Computed values

| Compound | Symmetry | Case | Theory | Computed band gap Eg [eV] |
|---|---|---|---|---|
| Sr6AsN | C2/m | - | GGA-PBEsol | 0.00 |
| rhombohedral In4AlN5 | R3m, rhombohedral | uniaxially strained by -3% along [1-100] | HISS | 1.69 |
| Cs3NbO2S2 | Imm2 | - | rev-vdW-DF2 | 2.77 |
| trigonal B4N3P | P3m1, trigonal | - | r²SCAN | 0.00 |